Computed values

compound, symmetry, case, functional, remark, result
LiKTeBr4Cl2, "C2, no. 5", -, vdW-DF-cx, -, calculated min. direct gap 2.633 eV
AlIn2ScN4, "P4/mmm, no. 123", -, SevenNet-l3i5 (machine-learned potential), -, volume 11.8 Å³ per atom
Ti6O, "P-31m, no. 162", "under biaxial strain of -3.6% in the (11-20) plane, other dimensions fixed", HSE06 hybrid DFT, -, N(E) within ~0.2 eV of E_F 0.421 states/eV per atom; E(ε) − E(0) 47.86 meV/atom; mean in-plane stress (negative in compression) -15.29 GPa
Ti3HfC2N2, "R-3m, no. 166", -, RPA@r²SCAN, doubtful: it includes the strain energy of another functional's geometry, formation energy per atom -1.34 eV atom⁻¹